Crystal, Symmetry, Case, Method, Result, measured
rhombohedral HgCdTeSe, "R3m, rhombohedral", -, r2SCANh, E_form -0.48 eV per atom, -
orthorhombic La6BiS4 (0 1 0) surface, "Cmcm, orthorhombic", -, r2SCAN+rVV10, work function 3.05 eV, -
Sb2TeSe2, R-3m, -, HSE06 hybrid DFT, "theoretical smallest direct band-gap energy Eg,dir 0.57 eV; theoretical Eg^SOC 0.30 eV", -
tetragonal Tl2BeGeTe4, "I-42m, tetragonal", -, r2SCAN+rVV10, total magnetic moment per atom 0.00 μB per atom, -
tetragonal KTl4Se2I, "I4/mcm, tetragonal", -, G₀W₀@r2SCAN, theoretical Eg^QP (G₀W₀) 1.06 eV, -
Al2CO, R-3m, -, r2SCAN meta-GGA, mass density 3.44 g cm⁻³; energy above the convex hull of competing phases 85 meV/atom; cohesive energy 5.83 eV per atom, "Al2CO (wurtzite, P63mc): density 3.09 g/cm³ (X-ray density)"
tetragonal magnesium antimonate, "P4_2/mnm, tetragonal", -, "the study of doping limits (r2SCAN+rVV10, against HSE06's band edges)", n-type doping limit below the CBM -1.07 eV; VBM-referenced Fermi energy at the hole-doping limit 1.12 eV, -
pyrochlore Tl2Mn2O7 (1 1 0) surface, -, -, r2SCAN meta-GGA, work function 6.23 eV, -
orthorhombic PaOs, "Cmcm, orthorhombic", -, r2SCAN meta-GGA, total magnetic moment per atom 0.00 μB per atom, -
orthorhombic Sc3BO6, "Cmc2_1, orthorhombic", -, r2SCAN meta-GGA, shear modulus G 85 GPa; tensile modulus 220 GPa, -
hexagonal Hf6NiGa2, "P-62m, hexagonal", -, r2SCAN+rVV10, shear modulus G 75 GPa; tensile modulus 189 GPa, -
monoclinic ZnNiGe2O6, "C2/c, monoclinic", start: r²SCAN, spin-polarised G₀W₀@r2SCAN, energy of the lowest unoccupied d state above the CBM (G0W0 from r2SCAN) 1.53 eV, -
hexagonal Ca5Ir3O12, "P-62m, hexagonal", -, r2SCAN meta-GGA, shear modulus G 72 GPa; tensile modulus 183 GPa, -
PbIn2O5, Cmcm, -, r2SCAN meta-GGA, volume per atom 15.0 Å³ per atom, -
tetragonal BaPr2CuO5 (2 0 1) surface, "P4/mbm, tetragonal", -, r2SCAN+rVV10, surface energy γ 1.41 J/m2, -
rhombohedral LiYS2, "R-3m, rhombohedral", -, HSE06 hybrid DFT, "theoretical smallest direct band-gap energy Eg,dir 3.98 eV; theoretical Eg^SOC 2.83 eV", -
rhombohedral MnRh4Ge2, "R-3m, rhombohedral", -, r2SCAN meta-GGA, total magnetic moment per atom 0.00 μB per atom, -
trigonal Ni9Pt2Sb, "P-3m1, trigonal", -, r2SCAN meta-GGA, bulk modulus B 202 GPa, -
cubic La3Au3Sb4, "I-43d, cubic", -, r2SCAN+rVV10, volume per atom 26.3 Å³ per atom, -
rhombohedral CaPdF6, "R-3, rhombohedral", -, r2SCAN meta-GGA, shear modulus G 16 GPa; tensile modulus 38 GPa, -
perfluoropentacene (C22F14), "P2_1/c, monoclinic", -, r2SCAN+rVV10, total magnetic moment per atom 0.00 μB per atom, -
Pr3UO7, Cmcm, -, HSE06 hybrid DFT, E_form -3.58 eV per atom, -
Ag7Cd4ZnGe4S16, P1, -, r2SCANh, E_form -0.47 eV per atom, -
hexagonal HfMoN2, "P6_3/mmc, hexagonal", -, HSE06 hybrid DFT, E_form -0.73 eV per atom, -